First-principles data

formula  space group  functional  ε(0)  lab value
CdSnF6  R-3  r2SCAN  5.6  -
trigonal Sn₄CdTe₅  P3m1  r2SCAN+rVV10  71.5  -
α-AlF₃  R3̄c  r2SCAN+rVV10  4.8  static permittivity 6
orthorhombic CuNaRbI₃  Cmcm  r2SCAN+rVV10  6.3  -
trigonal W₂ScRbO₈  P3̄m1  HSE06  7.3  -
monoclinic CaTaO₄H  Pc  r2SCAN  28.5  -
monoclinic Hg₂Sb₃Br  C2/c  r2SCAN+rVV10  21.3  -
ZnPd(CN)4  P42/mcm  r2SCAN  3.3  -